At the r2SCAN+D3(BJ) level, the (10-10) surface of YPdZn in P-62m (12.5 Å film) shows a vacuum work function of 3.22 eV.

According to rVV10, a sheet of TiMoSe4 in C2/m (2 layers) has a vacuum work function of 5.74 eV.

At the LDA level, the (1 0 0) CaPdNiP2 surface in I-4m2, tetragonal (film thickness 4.0 Å) shows a vacuum work function of 4.01 eV.

According to HSE06, the (1 0 0) Zr2FeSi2 surface in P4/mbm, tetragonal (film thickness 9.2 Å) has a vacuum work function of 3.62 eV.

According to HISS, the (0 1 0) RuNi5 surface in Pmmn, orthorhombic (film thickness 15.0 Å) has a vacuum work function of 4.04 eV.

At the r2SCAN+rVV10 level, the (11-20) Co3PdNi2 surface in P3m1, trigonal (film thickness 7.6 Å) shows a vacuum work function of 4.38 eV.

According to HSE06, the (11-20) SrCa2Zn2Si2 surface in R-3m, rhombohedral (film thickness 6.3 Å) has a vacuum work function of 3.49 eV.

At the LDA level, the (1 0 0) Sc3Se2S surface in Immm, orthorhombic (film thickness 5.6 Å) shows a vacuum work function of 3.37 eV.